Calculated properties

When an O atom (bonded to 3 In; 3.83 Å from the defect) at an O vacancy holding one H (charge -1; as H on metal; the missing O was bonded to 2 In and 2 Zn; nearest metals Zn at 1.7 Å, In at 2.2 Å, Zn at 2.3 Å, In at 2.6 Å and Zn at 3.7 Å) in amorphous InGaZnO_x (In/Ga/Zn molar ratio 3/1/1) is calculated with HSE06 on r²SCAN geometries (remark: such values missed their lab check; a learned potential made the glass; it may ionize in a larger cell; metals trap two of the electrons, and in HSE06 such forms are almost never as stable as charge +1), the ¹⁷O quadrupolar coupling constant C_Q is 5.73 MHz.